Hf1 O4 Zr1 in P21/m, Y on the Hf site, 1 out of 4 by DFT (PBEsol) → lattice parameter a 5.147 angstrom, b 3.598 angstrom, cell length c 7.249 angstrom, average distance from the dopant site to its 4 nearest neighbors 2.219 angstrom, relative change in mean atomic volume 2.231 %